compound	system	method	remark	most stable defect charge state with the Fermi energy at the amorphous InGa3Zn2O8 valence-band edge [e]	most stable charge state when EF lies at the CBM of a-InGa3Zn2O8 [e]
near-interface Zn_Hf in an a-HfO2/a-InGa3Zn2O8 stack	1.0 Å deep in the a-HfO2 layer measured from interface 1, bonded to 5 O	TASK	one site in one model; shallow levels aren't counted	1	-2